(11-20) KFrI2 surface [R-3m], film 13.0 angstroms in thickness | TPSS (remark: doubtful: it includes the strain energy of another functional's geometry) | surface energy: 0.12 J/m²
Mg2Co3CuO8 [R3m], Ir substituting for Co, 1 in 6 | OFR2 | net μ_spin per cell: 4 μB | maximum spin magnetic moment on a single atom: 0.618 μB
CsHSe [R3m], point defect Sb_Se, 1/16 substitution | mBEEF (remark: doubtful: it includes the strain energy of another functional's geometry) | substitutional energy: 2.69 eV
Zn7Pd [Fm-3m], neutral point defect Pd_Zn (next to 2 Pd and 10 Zn), calculated in a cell of 32 atoms | HSE06 | density of states N(E) averaged over approximately EF ± 0.4 eV: 0.193 states/eV per atom
Rb3FeO3 [C2/m], In substituting for Fe, 1 in 4 | r2SCAN+rVV10 (remark: doubtful: it includes the strain energy of another functional's geometry) | substitutional energy: 0.48 eV
GaTi2C MAX phase, point defect Ir_Ga, 1/8 substitution | PBEsol | density of states N(E) averaged over approximately EF ± 0.4 eV: 0.498 states/eV per atom
(1 1 0) GaBiSe3 surface [P21/m], film 13.9 angstroms in thickness | PBEsol | surface energy: 0.25 J/m²
Sc8PTe3S3 [R-3m] | r2SCAN | density of states N(E) averaged over approximately EF ± 0.4 eV: 0.484 states/eV per atom